Simulation summary

compound	space group	method	enthalpy of formation [eV atom⁻¹]
Ge4SSe3	R-3m	hybrid DFT (HSE06)	-0.1